Simulation summary

We ran PBE0-D3(BJ)//ωB97X-D3(BJ) on gaseous MgPhCl (name: chloro(phenyl)magnesium) (remark: not checked against measurements) and found that its VIE is 9.04 eV, its IE_ad (rearranged cation structure) is 8.19 eV, its vertical electron affinity (VEA) is 0.22 eV, its adiabatic electron affinity (AEA) is 0.89 eV and its anion VDE is 1.56 eV. When Mn_Al substitutional defect at the coincidence-site interface of RuAl(110) and TiN(111) with N termination of TiN (interfacial solute density of one atom per 1.64 nm², 13:21 surface cells in coincidence at 11.3°, TiN side strained by 1.7% and -1.2%) is calculated with DFT (PBEsol) (remark: the same calculation in r2SCAN missed its lab check; an idealized interface, with no sites tried inside the TiN), the change in ideal work of separation per segregant atom, Rice-Wang thermodynamic model, segregant on the TiN fracture surface (negative if embrittling) is 1.03 eV. When an O atom (bonded to 3 Ga at 1.81 to 1.99 Å) in a-Ga2O3 (undefected host, quenched structure no. 8) is calculated with r2SCAN meta-GGA (remark: such values missed their lab check; a learned potential made the glass), the electric quadrupole coupling constant C_Q of the O-17 nucleus is 3.54 MHz and the asymmetry parameter of the nuclear quadrupole interaction is 0.23. When the reaction NH* → H* + N* on Si-terminated HfSi(210) (axes b < c < a) is calculated with RPBE//rev-vdW-DF2, the ETS − EIS, with the adsorbed reactant as initial state is 1.68 eV. When an F atom (in CHF2; bonded to C, and to Hf of the surface) of reacted CF2 (turned into CHF2 (with H from the slab, on Hf and O)) on HfO2 (amorphous, 6.7 surface OH per nm²) (at a coverage of 0.84/nm²) is calculated with r2SCAN+rVV10 (remark: one small patch, and a learned potential made the glass; other products may be lower), the F–C bond length is 1.46 Å, the F–Hf bond length to the surface is 2.46 Å and the vertical position with respect to the top non-H surface atom prior to adsorption is -0.8 Å. We ran r2SCAN + one-dimensional multiphonon theory with HSE06 coupling on a Mn substitutional on Al in alpha-alumina (R-3c) (total spin moment of 3 μB in the +1 charge state and 4 μB in the 0 charge state) (remark: a lower electronic state was found; depends on where the coupling is taken; such values missed their lab check badly, and real capture can be far faster) and found that its σp(T = 300 K) for direct multiphonon capture of a hole at a defect of charge 0 is 4.8e-20 cm². We ran r2SCAN meta-GGA on an unsupported Ø 0.82 nm nanowire with [10-10] axial orientation, made of TaSi2 (tantalum disilicide) (P6_222) (30 atoms/cell, cell formula Ta10Si20, 300 K, I ∥ wire axis, site-projected within atomic spheres) and found that its G_undercoordinated/G_total (ballistic) is 90.0 %. We ran harmonic transition-state theory on RPBE//rev-vdW-DF2 on the reaction Ni(tmeda)Cl2* → Ni(tmeda)Cl* + Cl* on Ni/Si-terminated NiSi(111) precovered with 2.6 Si per nm² (1.54 nm² cell, tmeda: tetramethylethylenediamine) (remark: the surface itself rearranges; may be too fast, as any rise to the separated fragments isn't counted; may be bound too weakly, as this method favours another spin; further bonds break past the saddle) and found that its log10 of the reactive sticking coefficient at 300 °C is -6.8. When the Si3≡Si• center with its central Si replaced by N near the interface between SiO2 and Si(001) (depth in Si = 0.8 Å, relative to interface 2) is calculated with HSE06 hybrid DFT (remark: one site in one model; shallow levels aren't counted), the equilibrium charge state for any Fermi level position in the Si gap is 0.00 e. We ran r2SCAN ΔSCF on a substitutional Te dopant neighboring a substitutional Se dopant in diamond cubic silicon (charge 0, atom: Se with 3 Si at 2.43 Å, part of the defect) (remark: such values missed their lab check, which had only other elements; one k-point can split like atoms by about 0.3 eV; less sure, as charge may have moved towards the hole) and found that its Se 3d binding energy minus that of selenium substituting for silicon in charge state 0 is -0.89 eV and its final-state screening term in ΔEB(Se 3d) relative to Se_Si(q = 0) is 0.04 eV. We ran r2SCAN + Landauer transport on Ru at the Σ7(321)[-111] symmetric tilt GB in fcc Rh (solute in place of Rh, solute density per area 3.7 nm⁻²) (remark: this method missed its lab check on pure metals' clean boundaries; may not be converged) and found that its segregation-induced change in GB specific resistance is 0.036 fΩ m², its specific resistance (resistance × area) is 0.539 fΩ m², its average electron reflection coefficient is 55.5 % and its area-normalised Landauer conductance, G/A is 1.029 ×10¹⁵ S/m². When a single Zn atom adsorbed on Al(110) is calculated with transition-state theory on RPBE with r2SCAN+rVV10's prefactor (remark: the same calculation in r2SCAN+rVV10 missed its lab check on barriers; the prefactor is assumed, and may be tenfold off), the adatom-surface atom exchange rate per path at 25 °C is 1.7e+06 s⁻¹, the adatom-surface atom exchange rate per path at 100 °C is 3.1e+07 s⁻¹, the adatom-surface atom exchange rate per path at 250 °C is 8.7e+08 s⁻¹ and the adatom-surface atom exchange rate per path at 400 °C is 5.5e+09 s⁻¹. When SiGe:V (F-43m, N_V = 3.7×10²⁰ cm⁻³, 1.56% of Si sites) (ordered alloy, neutral dopants in a periodic supercell, undoped r2SCAN lattice parameters, without SOC) is calculated with LAK on r2SCAN geometries (remark: not checked against measurements), the magnetic moment per dopant atom is 2.48 μ_B, the V magnetic moment is 2.11 μ_B and the magnetic moment on the atoms neighboring V is -0.15 μ_B. When a Zn atom (bonded to 4 O; 3.71 Å from the defect) at an O vacancy (charge +2; the missing O was bonded to 2 Ga and 1 Zn; nearest metals Ga at 1.7 Å, Ga at 2.3 Å, Zn at 2.5 Å, Ga at 3.4 Å and Zn at 3.7 Å) in amorphous mixed oxide of indium, gallium and zinc in the atomic proportions 2:3:1 is calculated with r2SCAN meta-GGA (remark: not checked against measurements; a learned potential made the glass; includes a lasting rearrangement of the glass; without the cell's charged background, about 0.2 eV higher per unit of positive charge; with the core hole its sign may differ), the initial-state Zn 1s core-level binding energy shift relative to the Zn average in the defect-free film is -0.01 eV and the Zn 1s BE shift (initial state only, same atom, defective minus pristine) is 0.01 eV. We ran DFT (PBEsol) on manganese at the Σ11 [1-10](113) symmetrical tilt grain boundary in body-centered cubic molybdenum (solute in place of Mo, solute density per area 1.01 nm⁻²) (remark: the functionals differ on the solute's moment) and found that its manganese solute magnetic moment is 0.00 μ_B. We ran HSE06 hybrid DFT on a Bi substitutional on Si in Si2N2O (disilicon dinitride oxide) (Cmc2_1) (minimum-energy configuration at every charge state) (remark: a doubtful state; not checked against measurements) and found that its charge-state transition level (-/0) referenced to the VBM is 2.48 eV, its pressure coefficient of the (0/-1) charge transition level with respect to the valence band edge is 27 meV/GPa and its linear pressure coefficient of E_CBM − ε(0/-1) is 31 meV/GPa.